Simulation summary

With r2SCAN+rVV10, we obtain for RuCpEt(CO)2 adsorbed on bare Cu(111) (coverage 1.14 per nm², intact) a shortest bond from adsorbate Ru to surface Cu of 3.01 Å, a shortest bond from adsorbate C to surface Cu of 2.00 Å, a largest change in Ru-C bond length on adsorption of 0.129 Å, a largest change in C-O bond length on adsorption of 0.023 Å and a largest change in C-C bond length on adsorption of 0.020 Å.